Computed values

| Formula | Space group | System | Theory | Remark | Result |
|---|---|---|---|---|---|
| Nb₂HfSi₂C₅ | R3m | -4.5% (0001) biaxial strain, out-of-plane dimension fixed | DFT-r2SCAN | - | electronic DOS in a window of about ±0.2 eV centered on the Fermi energy 0.372 states/eV per atom; elastic strain energy 81.85 meV atom⁻¹; avg. in-plane stress (+ = tension) -24.44 GPa |
| Pt₂Co₃ | P3̄m1 | +1.5% (0001) biaxial strain, out-of-plane dimension fixed | AM05 | - | electronic DOS in a window of about ±0.2 eV centered on the Fermi energy 1.054 states/eV per atom; spin polarization around the Fermi energy -40.32 %; maximum site-projected spin moment 1.853 μB |
| L12 Co₃Ti | - | +1.6% strain applied along the [111] axis | DFT-r2SCAN | doubtful | electronic DOS in a window of about ±0.2 eV centered on the Fermi energy 0.820 states/eV per atom; avg. Fermi velocity v_F 2.799 10⁵ m/s; spin polarization around the Fermi energy -92.78 %; maximum site-projected spin moment 1.298 μB; elastic strain energy 3.083 meV atom⁻¹; applied uniaxial stress (σ > 0 for tension) 5.293 GPa |
| InAg₂Au₂ | C2/c | - | HSEsol | - | electronic DOS in a window of about ±0.2 eV centered on the Fermi energy 0.268 states/eV per atom |
| BaSrMnVO6 | F-43m | - | AM05+SOC | - | electronic DOS in a window of about ±0.2 eV centered on the Fermi energy 0.234 states/eV per atom; maximum site-projected spin moment 2.268 μB; maximum absolute m_orb over all atomic sites 0.015 μB |
| NiMnYGe₂ | I4̄m2 | - | DFT-PBEsol | - | electronic DOS in a window of about ±0.2 eV centered on the Fermi energy 0.832 states/eV per atom; spin polarization around the Fermi energy -3.23 %; maximum site-projected spin moment 2.776 μB |
| ReSSe | Cm | - | r2SCAN+D3(BJ) | - | electronic DOS in a window of about ±0.2 eV centered on the Fermi energy 0.247 states/eV per atom |
| AlInScLi | Pmmm | - | DFT-r2SCAN | - | electronic DOS in a window of about ±0.2 eV centered on the Fermi energy 0.357 states/eV per atom; avg. Fermi velocity v_F 6.662 10⁵ m/s |
| PtCs₂F₅ | P4/mmm | cell parameters taken from Fr₂PtF₅ | DFT-r2SCAN | - | electronic DOS in a window of about ±0.2 eV centered on the Fermi energy 0.063 states/eV per atom |
| TiP | I41md | - | DFT-r2SCAN | - | electronic DOS in a window of about ±0.2 eV centered on the Fermi energy 0.521 states/eV per atom; avg. Fermi velocity v_F 2.618 10⁵ m/s; spin polarization around the Fermi energy -4.80 %; maximum site-projected spin moment 0.554 μB |
| ordered In₀.₅Ga₀.₅Bi | C2/m | +2.4% (001) biaxial strain, out-of-plane dimension fixed | DFT-PBEsol | - | electronic DOS in a window of about ±0.2 eV centered on the Fermi energy 0.481 states/eV per atom; elastic strain energy 9.504 meV atom⁻¹; avg. in-plane stress (+ = tension) 2.262 GPa |
| SnZn₂Ba₂ | C2/c | - | DFT-PBEsol | - | electronic DOS in a window of about ±0.2 eV centered on the Fermi energy 0.691 states/eV per atom; arithmetic mean of the Voigt and Reuss shear moduli 13.86 GPa; Young's modulus (Voigt–Reuss–Hill average) 36.53 GPa; isotropic Poisson ratio (VRH) 0.318; longitudinal wave speed c_L in a polycrystal 2.944 km s⁻¹; v_t (polycrystal) 1.521 km s⁻¹ |